At the rev-vdW-DF2 level, LiBa4N3 (R3m) shows an average volume per atom of 24.2 Å^3/atom.
According to r²SCAN, NbWReC (P4/nmm, No. 129) has a density of 14.77 g cm⁻³, an E_compound − E_competing phases of -28 meV per atom, a cohesive energy per atom of 7.76 eV/atom and a density of states at the Fermi level of 0.33 per eV per atom.